DFT results

formula, symmetry, system, method, remark, activation energy of diffusion at a fixed vacancy concentration [eV]
AlTa₂C, #194, "vacancy-mediated migration of scandium, starting from an Sc_Al–V_Al pair, whose minimum-energy arrangement puts Sc on the Ta sublattice", r2SCAN, this method missed its lab check, 1.13